1. V4W3Rh (Pmmm): DFT-r2SCAN plasma energy ħω_p 4.88 eV, vF,rms 4.51 ×10⁵ m/s, product of resistivity and mean free path 10.5 ×10⁻¹⁶ Ω m², smallest principal plasma frequency 4.60 eV, ωp,max 5.15 eV, ρ0λ along the best axis 9.25 ×10⁻¹⁶ Ω m²
2. SrPtAs2 (Cmcm): DFT-r2SCAN plasma energy ħω_p 4.45 eV, vF,rms 7.74 ×10⁵ m/s, product of resistivity and mean free path 19.9 ×10⁻¹⁶ Ω m², smallest principal plasma frequency 2.65 eV, ωp,max 5.60 eV, ρ0λ along the best axis 14.2 ×10⁻¹⁶ Ω m²
3. TiPdPtCu (I-4m2): DFT-r2SCAN plasma energy ħω_p 4.36 eV, vF,rms 4.87 ×10⁵ m/s, product of resistivity and mean free path 13.3 ×10⁻¹⁶ Ω m², smallest principal plasma frequency 3.52 eV, ωp,max 5.68 eV, ρ0λ along the best axis 7.85 ×10⁻¹⁶ Ω m²
4. Fe5Co2Ni3 (C2/m): DFT-r2SCAN plasma energy ħω_p 6.15 eV, vF,rms 5.40 ×10⁵ m/s, product of resistivity and mean free path 10.8 ×10⁻¹⁶ Ω m², smallest principal plasma frequency 5.98 eV, ωp,max 6.29 eV, ρ0λ along the best axis 9.42 ×10⁻¹⁶ Ω m²
5. SrMg7Zn5 (Imm2): DFT-r2SCAN plasma energy ħω_p 4.93 eV, vF,rms 7.30 ×10⁵ m/s, product of resistivity and mean free path 15.9 ×10⁻¹⁶ Ω m², smallest principal plasma frequency 4.49 eV, ωp,max 5.67 eV, ρ0λ along the best axis 12.9 ×10⁻¹⁶ Ω m²
6. La3Cu2In3 (C2/m): DFT-r2SCAN plasma energy ħω_p 2.77 eV, vF,rms 2.97 ×10⁵ m/s, product of resistivity and mean free path 21.5 ×10⁻¹⁶ Ω m², smallest principal plasma frequency 2.18 eV, ωp,max 3.11 eV, ρ0λ along the best axis 18.8 ×10⁻¹⁶ Ω m²
7. Sr2Zn4InAl3 (P-4m2): DFT-r2SCAN plasma energy ħω_p 5.78 eV, vF,rms 8.80 ×10⁵ m/s, product of resistivity and mean free path 13.4 ×10⁻¹⁶ Ω m², smallest principal plasma frequency 5.50 eV, ωp,max 5.91 eV, ρ0λ along the best axis 12.7 ×10⁻¹⁶ Ω m²
8. Ni3AuP8 (R-3): DFT-r2SCAN plasma energy ħω_p 3.01 eV, vF,rms 4.12 ×10⁵ m/s, product of resistivity and mean free path 22.8 ×10⁻¹⁶ Ω m², smallest principal plasma frequency 2.97 eV, ωp,max 3.03 eV, ρ0λ along the best axis 22.6 ×10⁻¹⁶ Ω m²